Computed values

CdGa2S4 in Fd-3m by optB88-vdW → lowest optical phonon frequency at Γ (imaginary shown as negative) 92.74 1/cm
ordered AlAs0.5Sb0.5 in No. 160 by optB88-vdW → isotropic aggregate VS 2.995 km/s, Debye temperature ΘD from the average sound velocity 330.2 K